Q: What does r2SCAN meta-GGA give for ZnS (space group P3m1)?
A: The elastic constant C11 is 130 GPa, the elastic constant C12 is 60.1 GPa, the elastic constant C13 is 45.1 GPa, the elastic constant C33 is 147 GPa, the elastic constant C44 is 30.8 GPa and the elastic constant C14 is 0.0 GPa.

Task: estimate the r2SCAN meta-GGA result for Co3NiN (space group Pm-3m).
Answer: elastic constant C11 423 GPa, elastic constant C12 107 GPa and elastic constant C44 81.7 GPa